Simulation summary

TaCa2Na3O6 (space group Fddd, #70) was studied in r2SCAN, where its incompressibility equals 93 GPa.
Within r2SCAN+rVV10, FrCeAuTe3 (space group Cmcm) is found to have a V_zz at the Fr nucleus of 11.2 ×10²¹ V/m² and an EFG asymmetry parameter η at the Fr site of 0.44.
ScLa4Sb5 (space group I4/mmm, #139) was studied in r2SCAN+rVV10, where its minimum scandium–antimony bond distance d_min equals 3.00 Å and its minimum lanthanum–antimony bond distance d_min equals 3.12 Å.
Within r2SCAN, Ti2Ta4W (space group P-1) is found to have an unscreened Drude ħω_p of 4.55 eV, a minimum unscreened plasma energy over polarizations of 4.33 eV, a lowest plasmon excitation energy of 21.21 eV, a −ε′/ε″ (633 nm) of 0.26, a solar energy absorption of an opaque layer of 35 % and a light transmittance τ_v of a 10 nm layer of 30 %.
C3H4N6O (space group P2_1/c, #14) was studied in r2SCAN + spin-orbit coupling, where its spin splitting of the valence band equals 0.00 meV, its valence-band spin-splitting coefficient α equals 0.00 eV Å, its SOC-induced conduction-band spin splitting equals 0.00 meV and its CB spin-splitting coefficient α equals 0.00 eV Å.
CuMn3P4O16 (space group Pm, #6) was studied in r2SCAN+U, where its incompressibility equals 64 GPa.
Au2V2Ta (space group I4/mmm, #139) was studied in r2SCAN, where its volume-normalized absorption cross section of a small nanosphere in water (400–700 nm) equals 11 μm²/μm³ and its volume-normalized absorption cross section of a small nanosphere in water (700–1350 nm) equals 4.2 μm²/μm³.
V4MnMgO12 (space group P1, #1) was studied in r2SCAN+U, where its magnitude of C_Q(Mn) equals 23.6 MHz and its highest-frequency Mn NQR line equals 6.48 MHz.
Within r2SCAN shifted to the HSE06 gap, Zn6K2O7 (space group P4_2/mnm, #136) is found to have a n(0) of 1.88, a high-frequency dielectric constant ε_∞ of 3.53, a refractive index at a wavelength of 589 nm of 1.94, an optical anisotropy Δn in the long-wavelength limit of 0.006, a 589 nm birefringence of 0.027 and a direct optical absorption onset E_onset at 1 μm⁻¹ of 2.70 eV.
Ru4ZrHf5 (space group P4/mmm, #123) was studied in r2SCAN, where its computed electronic band gap E_g with SOC included equals 0.00 eV.
Zn3Cs2GeP4 (space group C222, #21) was studied in r2SCAN + spin-orbit coupling, where its E_g (r2SCAN+SOC) equals 0.21 eV.
CaIn3Bi4 (space group C2/m) was studied in r2SCAN+rVV10, where its color coordinate L* equals 88, its a* coordinate in CIELAB color space equals 0.00, its CIELAB b* (+ yellow, − blue) equals 0.00 and its C* value in CIELAB color space equals 1.
HfIn3 (space group I4/mmm) was studied in r2SCAN, where its density of states at the Fermi energy including spin-orbit interaction equals 0.30 per eV per atom.
Within r2SCAN, YCo2RhSi2 (space group Imma) is found to have a maximum ρλ over the transport axes of 58.3 ×10⁻¹⁶ Ω m².
Within r2SCAN + spin-orbit coupling, CeOBr2 (space group P21/m) is found to have a spin splitting of the valence band of 0.00 meV, a valence-band spin-splitting coefficient α of 0.00 eV Å, a SOC-induced conduction-band spin splitting of 0.00 meV and a CB spin-splitting coefficient α of 0.00 eV Å.
Pd15In4Bi (space group P4/mmm) was studied in r2SCAN, where its minimum palladium–indium bond distance d_min equals 2.81 Å, its Pd–Pd nearest-neighbor distance equals 2.81 Å and its minimum palladium–bismuth bond distance d_min equals 2.84 Å.